Computed values

According to DFT (r2SCAN), LiVO3 (Cm) has a volume of 15 Å³/atom. According to GFN1-xTB (tight binding), GeSi7 (Pm) has a volume of 22 Å³/atom.